formula	space group	system	theory	remark	result	measured
cristobalite-type BPO4	I-4	-	HSEsol	-	calculated widest DOS gap near the Fermi level E<sub>F</sub> 9.149 eV; calculated HOMO-LUMO gap 9.149 eV	-
tetragonal YFe<sub>2</sub>B<sub>2</sub> (100) surface	I4/mmm, tetragonal	7.2 Å thick film	DFT-PBE	-	specific surface energy 2.39 J/m^2	-
silicon-II (001) surface	-	6.6 Å thick film	DFT (LDA)	-	specific surface energy 1.17 J/m^2	Si (Fd-3m): surface energy 1.24 J/m²
ilmenite-type cadmium metastannate (0001) surface	-	20.0 Å thick film	DFT-PBE	-	ionisation energy 6.36 eV	-
trigonal Mg<sub>3</sub>STe<sub>2</sub> (11-20) surface	P-3m1, trigonal	10.0 Å thick film	DFT-PBEsol	-	average nearest-neighbour interatomic distance 2.683 angstrom; z<sub>max</sub> − z<sub>min</sub> of the slab's atomic positions 8.547 angstrom; minimum interatomic distance 2.515 angstrom	-
orthorhombic GaAlAs<sub>2</sub> (100) surface	Pmn2<sub>1</sub>, orthorhombic	8.1 Å thick film	DFT-r2SCAN	doubtful: it includes the strain energy of another functional's geometry	specific surface energy 0.69 J/m^2	-
rhombohedral SnCdTe<sub>2</sub> (11-20) surface	R-3m, rhombohedral	8.6 Å thick film	SevenNet-0 (machine-learned potential)	-	specific surface energy 0.10 J/m^2	-
rutile vanadium dioxide (001) surface	P4<sub>2</sub>/mnm, tetragonal	4.2 Å thick film	DFT-PBEsol	-	specific surface energy 1.65 J/m^2	-
H<sub>2</sub>MgO<sub>2</sub>	-	2D slab	DFT-PBEsol	-	ionisation energy 4.47 eV	-
cubic Zn<sub>4</sub>S<sub>3</sub>O	P-43m, cubic	-	DFT-PBE	-	mean atomic volume 18.0 Å³ per atom	-
cubic aluminum nitride (AlN)	F-43m, cubic	(110) face, 15.6 Å thick film	DFT (LDA)	-	ionisation energy 5.95 eV	AlN (P63mc): ionisation energy 9.5 eV (air-exposed epitaxial film, unchanged after sputter and anneal, synchrotron ARUPS)
orthorhombic NiIrGeSi	Pmm2, orthorhombic	-	PW91	-	calculated VBM–CBM gap 0.00 eV	-